3C-SiC(001) (2×1), H-covered apart from the site, reaction H(g) + CH3* → CH2* + H2(g) (abstraction by a radical) at a surface Si atom, H on an adjacent Si, 1.52 nm² surface cell by RPBE//r2SCAN+rVV10 (remark: not checked against measurements; the surface has already gained unpaired spins) → adsorption energy before reaction (negative if bound) -0.51 eV
α-cristobalite SiO2(101) surface with 4.9 single silanol groups/nm², reaction O-InMe2* + tBuOH → O-InMe(OtBu)* + CH4 (co-reactant's ligand exchange; following O-H* + InMe3 → O-InMe2* + CH4; the grafted In is bonded to one O and one OH of the surface), calculated in a cell of 1.63 square nanometers by r2SCAN+rVV10 → highest occupied level of the slab (after the step, with any gaseous product gone, relative to vacuum) -6.38 eV, lowest unoccupied level of the slab (after the step, with any gaseous product gone, relative to vacuum) -1.36 eV, change in the cell's outward dipole (after the step, with any gaseous product gone, from the surface before the step) 0.24 e Å
AlSb, rhodium replacing aluminum by r2SCAN+rVV10 with HSE06 band edges (remark: spin-orbit coupling matters here, and is left out; less sure for a partly filled d or f shell) → transition level above valence band (+1/0) 0.56 eV, transition level below conduction band (+1/0) 1.19 eV, transition level above valence band (0/-1) 0.94 eV, transition level below conduction band (0/-1) 0.82 eV, transition level above valence band (-1/-2) 1.40 eV, transition level below conduction band (-1/-2) 0.36 eV
isolated molybdenum adatom on the (111) surface of gold subjected to 3% tensile biaxial strain by r2SCAN+rVV10 (remark: the adatom is metastable, as it's lower once it enters or rearranges the surface; functionals disagree on its spin) → energy change on exchange with a surface atom -1.135 eV
initially bare cubic TaN(100), then modified (added Cl: 5.2 per nm²), recoil ejection of Cl from the surface, outermost Cl atom with 1 Cl-Ta bond to the surface, recoil along the outward surface normal, 0.77 nm² cell, 0 K by r²SCAN → length of its Cl-Ta bond to the surface (before the kick) 2.36 Å, Bader charge of the kicked Cl (before the kick) -0.60 e, mean Bader charge of the Ta bonded to it (before the kick) 2.15 e
Ru [P6_3/mmc], Al_Ru-B_i pair, 96-site supercell, pair separation 2.10 Å, 2 common host neighbors, B coordinated by 5 Ru by r²SCAN → change in the relaxation volume on pairing -0.6 Å³, largest displacement of a host atom 0.13 Å, Bader charge of Al 2.08 e, shortest Al-Ru distance 2.53 Å, displacement of Al off the lattice site 0.20 Å, Bader charge of B -0.40 e
amorphous In-Ga-Zn oxide (In:Ga:Zn = 2:1:1), O atom (of a hydroxyl; neighbours In at 2.13 Å (which has 4 O), In at 2.39 Å (6 O), In at 2.57 Å (6 O); H at 0.968 Å; 0.97 Å from the defect) at interstitial H (charge +1; as a hydroxyl; nearest metals In at 2.6 Å, In at 2.8 Å, In at 2.8 Å, In at 3.0 Å and Ga at 3.1 Å), 1 eV broadening, energy scale calibrated to ZnO's measured peak by LAK with a full core hole on r2SCAN geometries (remark: such values missed their lab check; a learned potential made the glass) → onset of the O K-edge absorption (where the cross-section reaches 0.25 Mb) 532.74 eV, centroid of the O K-edge absorption (over 528 to 548 eV) 538.79 eV, peak energy of the O K-edge absorption (1st of 2 peaks) 535.1 eV, peak energy of the O K-edge absorption (2nd of 2 peaks) 541.6 eV
amorphous gallium zinc oxide with an atomic Ga:Zn ratio of 5:1, Ga atom (bonded to 6 O; to 5 O without the defect; 2.47 Å from the defect) at interstitial H (charge -1; as a hydroxyl; nearest metals Ga at 2.4 Å, Ga at 2.5 Å, Ga at 2.8 Å, Ga at 3.0 Å and Ga at 3.2 Å) by r²SCAN (remark: not checked against measurements; a learned potential made the glass; metals trap two of the electrons; includes a lasting rearrangement of the glass; without the cell's charged background, about 0.2 eV higher per unit of positive charge; with the core hole its sign may differ) → initial-state Ga 1s binding-energy shift (relative to its element's mean in the defect-free film) -0.23 eV, initial-state Ga 1s binding-energy shift (relative to the same atom without the defect) -0.09 eV
Al3V [I4/mmm], tI8 D0₂₂, shear loading on (001) toward [010], all other stresses relaxed by GGA-PBEsol → true shear stress (at 21% shear strain) 16.8 GPa
reaction CoCp(CO)2* → Co(CO)2* + (Cp)* on Si-terminated CoSi2(111) precovered with 2.7 N(CH3)2 per nm², 1.49 nm² of surface per periodic cell by harmonic transition-state theory on r2SCAN+rVV10//rev-vdW-DF2 (remark: the same calculation in rev-vdW-DF2 missed its lab check on clean surfaces' barriers; a lower path may have been missed; the saddle is mainly another motion than the bond's breaking; may be too fast, as any rise to the separated fragments isn't counted; DFT didn't follow the whole path) → log10 of the forward rate constant in s⁻¹ (200 °C) 3.4, log10 of the forward rate constant in s⁻¹ (300 °C) 5.3, log10 of the forward rate constant in s⁻¹ (400 °C) 6.6, log10 of the reaction probability per collision from the gas (300 °C, if the layer doesn't block it) -0.7
amorphous oxide with a metal composition of In:Ga:Zn = 2:1:3, O atom (bonded to 4 Zn; 3.35 Å from the defect) at an O vacancy holding two H (charge +2; as one H on metal and a hydroxyl; the missing O was bonded to 2 In and 2 Zn; nearest metals In at 2.1 Å, In at 2.2 Å, Zn at 2.6 Å, Zn at 3.1 Å and Zn at 3.2 Å) by r²SCAN (remark: such values missed their lab check; a learned potential made the glass) → quadrupole coupling C_Q of ¹⁷O -2.47 MHz, field-gradient asymmetry η 0.64
adsorbate-free Si(001)-(2×1), reaction H2S(g) → SH* + H* (dissociative adsorption) at facing atoms of two dimer rows (bare Si and bare Si), cell cross-section 2.36 nm² parallel to the surface by transition-state theory on rev-vdW-DF2//r2SCAN+rVV10 (remark: r2SCAN+rVV10 missed its lab check on barriers; a state with two lone dangling bonds may have a lower, spin-polarized form) → log10 of the rate constant of crossing the barrier in s⁻¹ (from the adsorbed state, 400 °C) 11.8, log10 of the rate constant of crossing the barrier in s⁻¹ (from the adsorbed state, 600 °C) 12.0, log10 of the rate constant of crossing the barrier in s⁻¹ (from the adsorbed state, 800 °C) 12.1, log10 of the rate constant of crossing the barrier in s⁻¹ (from the adsorbed state, 1000 °C) 12.2
reaction of H3O⁺(aq) with the low-k SiOCH model cluster Si(CH3)(OH)2-OH that hydrolyzes the Si–O bond, 3 additional explicit H₂O, etchant at 1 mol L⁻¹, associative reaction path by ωB97M-V/SMD//B3LYP-D4 (remark: this method missed its lab check; probably too high, as the hydronium must stay beside the bond) → gas-phase electronic part of the Gibbs energy barrier at 25 °C -54.5 kJ/mol, continuum solvation part of the Gibbs energy barrier at 25 °C 52.5 kJ/mol, zero-point part of the Gibbs energy barrier at 25 °C 20.6 kJ/mol, thermal enthalpy part of the Gibbs energy barrier at 25 °C -4.7 kJ/mol, entropic (-TΔS) part of the Gibbs energy barrier at 25 °C 62.6 kJ/mol
Al3Ru2 [I4/mmm], self-supporting film (orientation (110), thickness 0.87 nm), 4-monolayer film, J ∥ [1-1-1], 300 K by r²SCAN (remark: not checked against measurements) → ballistic conductance per width 5.13 G₀/nm, ballistic conductance per cross-sectional area 0.457 ×10¹⁵ S/m², ratio to the bulk's ballistic conductance per area 1.40, ratio to the bulk's conductivity (at the same constant relaxation time) 1.14
reaction Ir(C2H4)2(Cp)* + H* → Ir(C2H4)2* + CpH* on Ir(211) precovered with 5.5 H per nm², 1.82 nm² of surface per periodic cell by harmonic transition-state theory on RPBE//rev-vdW-DF2 (remark: an adsorbate's ring lies on the surface, and has nearly left its metal; an earlier saddle may be higher; may be too fast, as any rise to the separated fragments isn't counted) → log10 of the forward rate constant in s⁻¹ (200 °C, per site at unit coverages) 7.5, log10 of the forward rate constant in s⁻¹ (300 °C, per site at unit coverages) 8.5, log10 of the forward rate constant in s⁻¹ (400 °C, per site at unit coverages) 9.2
zinc-blende ZnSe [F-43m], interstitial H, net spin 1 μB at charge 0 and 0 μB at charge -1 by HSE (remark: one charge is never the lowest (negative U); such values missed their lab check) → relaxation energy (charge 0, from the geometry of charge -1) 0.83 eV, Huang Rhys factor (charge 0, from the geometry of charge -1) 63, effective phonon energy (charge 0, along the 0/-1 configuration coordinate) 13 meV, relaxation energy (charge -1, from the geometry of charge 0) 0.99 eV, Huang Rhys factor (charge -1, from the geometry of charge 0) 53, effective phonon energy (charge -1, along the 0/-1 configuration coordinate) 18 meV
the reaction H2* → 2 H* on Si-terminated C54-TiSi2(111) precovered with 17.6 H per nm², 1.36 nm² cell by harmonic transition-state theory on r2SCAN+rVV10//rev-vdW-DF2 (remark: the same calculation in rev-vdW-DF2 missed its lab check on clean surfaces' barriers; the layer has a lower arrangement that the search missed; the barrier may be too high, as the path starts above the reactants' lowest state; the surface itself rearranges; the layer rearranges into a higher form than its reference, and a lower one may exist; the search may have missed a lower arrangement of the layer; may include a further rebuilding of the surface; DFT didn't follow the whole path) → log10 of the reaction probability per collision from the gas (300 °C, if the layer doesn't block it) -5.4
orthorhombic Pca2_1 HfO2:Ca (3.12% of cation sites) with compensating vacancies on 1.56% and additional uncompensated vacancies on 3.12% of the O sites, stress-free, single Hf31CaO61 special quasirandom structure, collective polarization reversal through the nonpolar tetragonal intermediate by GGA-PBEsol (remark: not checked against measurements) → energy of the reversed state relative to the start, with the dopants left in place 26.1 meV per formula unit, spontaneous polarization (half the charge switched along c) 49.6 μC/cm²
P21/c monoclinic phase of Hf0.5Zr0.5O2 with Sr dopants at 3.12% of cation sites and charge-neutralizing O vacancies at 1.56% of sites, coherent with the (111) plane of the polar phase at -1% biaxial strain, in its own most stable orientation, one SQS supercell (Zr16Hf15SrO63) by r²SCAN (remark: not checked against measurements; the monoclinic phase is strongly distorted) → energy relative to the polar Pca21 film 20.9 meV per formula unit
diffusion of the pair of substitutional C and a vacancy on Si sites along the (101) twin boundary in MnP-type NiSi by RPBE (remark: not checked against measurements) → migration barrier (along [010]) 0.81 eV, migration barrier (along [-101]) 1.37 eV, migration barrier in the easiest direction minus the bulk's 0.05 eV, migration barrier in the easiest direction minus the bulk's, plus the segregation energy -0.18 eV
O vacancy near the interface in Hf0.5Zr0.5O2/SiO2/Si(001), 0.9 Å into amorphous SiO2 from interface 2 = first SiO2/Hf0.5Zr0.5O2 boundary, 1 Si + 1 Zr coordinated site by HSE (remark: one site in one model; includes a wider rearrangement of the stack; this method missed its lab check) → effective correlation energy U (charge +1) -3.56 eV
gas-phase dissociative ionization e⁻ + triaz → (CH3)2CHNNN⁺ + iPr + 2 e⁻, parent molecule: the neutral radical of the 1,3-diisopropyltriazenido ligand by CCSD(T)//ωB97X-D3(BJ) (remark: not checked against measurements) → thermochemical threshold energy at 0 K 10.07 eV
perovskite-phase BaZrO3 with 2 niobium substituted for zirconium and 1 barium vacancy for every 8 formula units, lowest-energy arrangement found, stress-free, space group R-3m, pseudocubic axes with a ≤ b ≤ c, single domain at 0 K, clamped strain by GGA-PBEsol (remark: not checked against measurements) → permittivity between fields of ±1 MV/cm (along c) 88.4, polarization induced by 1 MV/cm (along c) 7.74 μC/cm², energy density stored at 1 MV/cm (along c) 3.64 J/cm³
CdTe, copper diffusing interstitially, path: the lowest for long-range travel, charge +1 by r²SCAN (remark: a rival form or path lies close; not checked against measurements) → migration barrier at a hydrostatic volume change of -1.5% 0.426 eV, migration barrier at a hydrostatic volume change of +1.5% 0.445 eV, migration barrier at -2% biaxial strain in the (001) plane in the most favourable orientation 0.414 eV, migration barrier at +2% biaxial strain in the (001) plane in the most favourable orientation 0.428 eV, migration barrier at -1% strain under uniaxial stress along [110] in the most favourable orientation 0.432 eV, migration barrier at +1% strain under uniaxial stress along [110] in the most favourable orientation 0.432 eV
thermal ALD of Ni2Si on Ni-terminated δ-Ni2Si(100) (axes b < a < c) from Ni(Me-amd)2, then SiH3N(CH3)2, doses: 10 Pa for 2 s then 100 Pa for 10 s, with 5 s purges, Me-amd: N,N'-dimethylacetamidinate by a mean-field microkinetic model on rev-vdW-DF2 (worse than guessing on published processes) (remark: this model missed its lab check; growth from the precursor alone may be false; the precursor already loosens a ligand as it lands; the model has no sink for the precursor's carbon, so any that stays limits growth; saturation is unsure, as dense layers rebuild the surface; by-products leave only because the model's crowding weakens their binding; unlimited, CVD-like growth from an endless supply of gas, off the film's composition) → net Ni growth per cycle (100 °C) 460 atoms/nm², net Si growth per cycle (100 °C) 920 atoms/nm²
H2O adsorbed on Al/Co-terminated CoAl(110) precovered with 13.2 O per nm², 0.91 nm² cell by rev-vdW-DF2 (remark: the surface itself rearranges; the layer rearranges into a higher form than its reference, and a lower one may exist; may include a further rebuilding of the surface) → net Bader charge on the adsorbate -0.05 e, work function change on adsorption -0.27 eV, highest harmonic wavenumber of the adsorbate 3003 cm-1
surface reaction SiH2CH3* → CH3* + SiH2* on tetragonal MoSi2(110) (Mo/Si termination) by rev-vdW-DF2 (remark: not checked against measurements) → reaction energy (each species adsorbed separately) 0.20 eV
Ta2N [P-3m1], self-supporting film (orientation (0001), thickness 0.98 nm), 6 atomic layers thick, terminated on each side by Ta 1.26 Å above the next N plane before relaxation, current in the [1-100] direction at 300 K by PBEsol + non-self-consistent spin-orbit coupling on rescaled r2SCAN geometries (remark: not checked against measurements) → ballistic conductance per width (Fermi level shifted by -0.2 eV) 10.8 G₀/nm, ballistic conductance per width (Fermi level shifted by -0.1 eV) 9.22 G₀/nm, ballistic conductance per width (Fermi level shifted by +0.1 eV) 7.93 G₀/nm, ballistic conductance per width (Fermi level shifted by +0.2 eV) 8.00 G₀/nm
ZrSiO4 [I4_1/amd], nickel diffusing interstitially, path: the lowest for long-range travel along one line, charge +2 by r²SCAN (remark: the supercell may bias an open shell's anisotropy; a doubtful electronic state; not checked against measurements) → migration barrier at a hydrostatic volume change of -1.5% 0.827 eV, migration barrier at a hydrostatic volume change of +1.5% 0.722 eV, migration barrier at -2% biaxial strain in the (001) plane 0.952 eV, migration barrier at +2% biaxial strain in the (001) plane 0.585 eV, migration barrier at -1% strain under uniaxial stress along [100] in the most favourable orientation 0.860 eV, migration barrier at +1% strain under uniaxial stress along [100] in the most favourable orientation 0.772 eV
β-Si3N4(0001) with 6.0 NH2 and 6.0 NH per nm², C atom (in C4H13N2Si; bonded to N and 3 C) of the adsorbed product of the step N-SiH2(NHtBu)* + NH2 → N-SiH(NH2)(NHtBu)* + H (earlier: SiH2(NHtBu)2 binds at N-H and loses NHtBu as tBuNH2), coverage 0.67 per nm² by r2SCAN ΔSCF on r2SCAN+rVV10 geometries (remark: its lab check passed, but had no case like this; the product may have lower forms) → core-level C 1s binding energy (from the vacuum level of the adsorbate-free surface, calibrated to one measured line) 290.30 eV
monoclinic HfO2, defect pair of a missing oxygen atom and scandium replacing hafnium, S = 1/2 center of charge +2 and roughly C1 symmetry, on the O site coordinated by 3 Hf at 2.08 Å on average by DD-PBE0 on HSE06 geometries → net spin on all the Hf atoms -0.02 electrons, net spin on all the O atoms 1.03 electrons, net spin on all the Sc atoms -0.01 electrons
rutile-phase TiO2 with 1 substitutional S on the O sublattice per 16-formula-unit supercell, stress-free, space group Fmm2, the ideal rutile cell's axes a ≤ b by r2SCAN+rVV10 (remark: this method missed its lab check; the rutile cell can't hold a distortion that may lower it; the cell is polar, so this may be a frozen ferroelectric's response; undoped rutile TiO2 comes out much too soft) → soft-mode frequency along a 44 cm-1, soft-mode frequency along b 44 cm-1, soft-mode frequency along c 53 cm-1, soft-mode share of the ionic permittivity along a 0.41, soft-mode share of the ionic permittivity along b 0.41, soft-mode share of the ionic permittivity along c 0.55